First-principles data

- FeSe, (10-10) film, about 10 Å thick, with S for the outermost Se: DFT-LDA work function 5.23 eV
- TiHfSi2 (Pmn2_1), (100) slab, 5.5 Å film: DFT (PBE) work function 3.93 eV
- Au3Pd (I4/mmm), (100) slab, 6.1 Å film: r2SCAN meta-GGA work function 5.13 eV
- alpha-MoB2 (P6/mmm), (11-20) surface, 13.6 Å film: rev-vdW-DF2 work function 5.45 eV
- GeTe, gallium-for-germanium substitution (Ga_{Ge}) in a sheet, 5.56% Ga: DFT (PBE) work function 4.07 eV
- PtMnSb, (110) film, about 11 Å thick: r2SCAN+rVV10 work function 4.72 eV
- CoRuV2Si2 (Pmn2_1), (100) slab, 3.7 Å film: r2SCAN meta-GGA work function 4.70 eV
- Ti2O, (10-11) film, about 11 Å thick, with Ag for the outermost Ti: DFT-LDA work function 4.64 eV
- Cs2GeCS (P-6m2), (11-20) slab, 3.6 Å film: PBE+D3(BJ) work function 3.63 eV
- NbTiO4 (Cmmm), (100) slab, 9.9 Å film: DFT (PBEsol) work function 4.71 eV
- BiInAuNi2 (P3m1), (11-20) slab, 4.4 Å film: DFT-LDA work function 4.57 eV
- HgSb4 (P2_1/c), (001) slab, 14.3 Å film: DFT (PBE) work function 4.46 eV
- CoMnB4 (Pmm2), (110) slab, 7.1 Å film: DFT (PBEsol) (remark: doubtful) work function 5.26 eV
- B20 RuSi, (001) slab, 9.5 Å film: DFT-LDA work function 4.90 eV
- NiIrSi2 (Pmc2_1), (010) slab, 11.9 Å film: r2SCAN meta-GGA work function 4.69 eV
- AsSbSTe2, neutral sulfur-on-arsenic antisite defect (S_{As}) in a sheet, under +1.5% of biaxial strain in its plane, 35-atom cell: DFT (PBE) (remark: doubtful) work function 5.55 eV